DFT results

According to ωB97X-D3(BJ), the pre-reactive complex for the protonolysis reaction Ti(CH3O)2Cl2 + CH3OH → Ti(CH3O)3Cl + HCl in the gas phase (S = 0) has a Ti-Cl distance (bond that the reaction breaks) of 2.29 Å, a Ti-Cl Mayer bond order (bond that the reaction breaks) of 0.89, a H-O distance (bond that the reaction breaks) of 0.97 Å, a H-O Mayer bond order (bond that the reaction breaks) of 0.93, a Ti-O distance (bond that the reaction forms) of 2.22 Å and a Ti-O Mayer bond order (bond that the reaction forms) of 0.34.
According to ωB97X-D3(BJ), the gas-phase ligand exchange Ti(CH3)2CpCl + Al(CH3)3 → Ti(CH3)3Cp + Al(CH3)2Cl has a Ti-Cl distance (reacting bond in the first reactant) of 2.23 Å, a Ti-Cl Mayer bond order (reacting bond in the first reactant) of 1.08, a Hirshfeld charge on the Ti in the first reactant of 0.40 e, a Al-C distance (reacting bond in the second reactant) of 1.96 Å, a Al-C Mayer bond order (reacting bond in the second reactant) of 1.05 and a Hirshfeld charge on the Al in the second reactant of 0.59 e.